Calculated properties

Calculations on Ti₃Co₂Al₂ [C2/m] (+0.75% biaxial strain in the (001) plane) with GGA-PBEsol yield an a-axis lattice constant of 10.46 angstrom, a b of 2.916 angstrom, a unit-cell parameter c of 6.547 angstrom, a density of 5.409 g/cm3, a mean NN distance of 2.516 angstrom and a minimum distance from Al to its nearest neighbors of 2.474 angstrom. Calculations on CoCd₃O₄ [Pm] with HSE yield a total magnetic moment per atom of 0.00 Bohr magnetons per atom. With GGA-PBEsol, we obtain for AgCu3InBi [P-6m2] (remark: doubtful: it includes the strain energy of another functional's geometry) an E_form of 0.27 eV per atom. With HSE06@PBE, we obtain for RbLiTa₂O₆ [Fm-3m] (at 5 GPa) a calculated E_g^dir of 4.038 eV. Calculations on WHfO4 [Cmmm] (at 8 GPa) with PBEsol+U yield a density of states within about 0.2 eV of the Fermi energy of 0.431 states/eV per atom. Calculations on InGaNSb [Pm] with PET-OMAD-S (machine-learned potential) yield a bulk modulus B of 40 GPa. Calculations on a sheet of PbSe (on the lattice of SnSe) with PW91 (remark: doubtful: a control may not isolate what it is meant to, or may not be quite as described) yield a calculated E_gap of 1.06 eV. With r²SCAN, we obtain for Fe2Co2MnO8 [C2221] a largest local magnetic moment (spin contribution) of 4.120 Bohr magnetons. Calculations on Ni₂InAs [Pmn2₁] with MACE-MPA-0 (machine-learned potential) yield a bulk modulus B of 103 GPa. Calculations on NaLiClBr [R3m] with PET-MAD-S 1.6 (machine-learned potential) yield an E_form of -1.97 eV per atom. With PET-OMat-S (machine-learned potential), we obtain for a two-dimensional structure of CoCrS₂Br₂ (-1% biaxial strain in its plane) a strain energy per atom of 1.711 meV per atom and a mean in-plane 2D stress (positive = tensile) of -1.042 N/m. Calculations on W₃MoO₁₂ [I4mm] (-0.8% uniaxial strain along [110]) with LDA yield a calculated E_gap of 0.17 eV. With PBE+U, we obtain for Hf₂ZrSiO₈ [P2] (on the lattice of Hf2ZrTiO8) an electron band mass of 1.06 mₑ. Calculations on wurtzite GaN (+2.4% biaxial strain in the (11-20) plane) with GGA-PBEsol yield a strain along the (11-20) plane normal of -1.355 %. Calculations on MgCd2S3 [Cmc21] with r²SCAN yield a volume per atom of 24.5 Å3/atom. Calculations on ScCu₂InO₄ [P-3m1] with r²SCAN yield a bulk modulus B of 145 GPa. With GGA-PBEsol, we obtain for Al₂PAs [R3m] (+2.25% biaxial strain in the (11-20) plane) a strain energy per atom of 10.68 meV per atom and a half-trace of the in-plane stress tensor (compression negative) of 3.492 GPa. When BaGeO3 (hexagonal) is measured, the density is 4.73 g/cm³. With GGA-PBE, we obtain for BaGeO3 [R32] a density of 5.881 g/cm3, a mean NN distance of 2.089 angstrom and a unit-cell parameter c of 13.68 angstrom. Calculations on InGaSe₂ [P-6m2] (on the lattice of InGaS2) with PBE+D3(BJ) yield a mean NN distance of 2.507 angstrom and a mean distance d_avg of the 3 nearest atoms from the Se site of 2.518 angstrom. With GGA-PBE, we obtain for BeMg₃O₄ [Cm] a mean distance d_avg of the 4 nearest atoms from the Mg site of 1.973 angstrom. With GGA-PBE, we obtain for Co₂Si₅ [P4/mmm] a density of states within about 0.4 eV of the Fermi energy of 0.454 states/eV per atom, a spin polarisation in the vicinity of the Fermi level of -24.73 % and a largest local magnetic moment (spin contribution) of 0.516 Bohr magnetons. With GGA-PBEsol, we obtain for Al₄O₅ [Cmcm] (at 10 GPa) a volume per atom of 9.6 Å3/atom. Calculations on CsSb₂Se₆ [Fd-3m] (at 4.5 GPa) with LDA yield a density of states within about 0.4 eV of the Fermi energy of 0.478 states/eV per atom. Calculations on PtPdSi [F-43m] (-3% uniaxial strain along [001]) with GGA-PBE (remark: doubtful) yield a density of states within about 0.2 eV of the Fermi energy of 1.189 states/eV per atom, a mean Fermi velocity ⟨v_F⟩ of 3.279 10⁵ m/s, a strain energy per atom of -4.775 meV per atom and a uniaxial stress (+ tensile, − compressive) of 19.80 GPa. With AM05, we obtain for Au2TiMoO6 [P4/mmm] a volume per atom of 11.7 Å3/atom. Calculations on spinel CdCr₂S₄ [Fd-3m] (+1% biaxial strain in the (001) plane) with GGA-PBE yield a lowest zone-center optical phonon frequency (negative if imaginary) of 89.56 1/cm. With r2SCAN+rVV10, we obtain for Ge₃Hf₃N₈ [C2] a calculated E_g^dir of 2.131 eV. With GGA-PBE, we obtain for Al₂GaP₂As [Imm2] an E_form of -0.52 eV per atom. Calculations on TaSiC₂ [R3m] with revTPSS (remark: doubtful: it includes the strain energy of another functional's geometry) yield an E_form of 0.04 eV per atom. Calculations on Pt₃NiGe₂Si₂ [Pm] (+3% biaxial strain in the (100) plane) with GGA-PBE yield a density of states within about 0.2 eV of the Fermi energy of 0.366 states/eV per atom, a strain energy per atom of 14.19 meV per atom and a half-trace of the in-plane stress tensor (compression negative) of 4.071 GPa. Calculations on Li₃BiS₃ [R3c] with LAK yield a volume per atom of 20.6 Å3/atom. Calculations on WMoO₆ [Amm2] (+2% biaxial strain in the (001) plane) with CHGNet 0.3.0 (machine-learned potential) yield a strain energy per atom of 9.065 meV per atom and a half-trace of the in-plane stress tensor (compression negative) of 5.175 GPa.